| crystal | case | method | remark | defect level E(+1/0) − E_v, uniaxially stressed along [100] to +1% strain [eV] |
|---|---|---|---|---|
| sinoite (Si2N2O) | O_N-B_Si, ground-state structure at each charge state q | HSE06 | the supercell may bias an open shell's anisotropy; a charge isn't stable at this strain; not checked against measurements | -0.005 |